| compound | symmetry | system | functional | p-projected spin magnetization within the atom's PAW sphere [electrons] |
|---|---|---|---|---|
| monoclinic HfO2 | P21/c | In on Hf's site next to Zr on Hf's site, charge +1, spin 1, about C1 symmetry, nucleus: O with 2 Hf at 2.07 to 2.10 Å and 1 In at 2.08 Å, 2.77 Å from the atom with the most spin | HSE06 | 0.063 |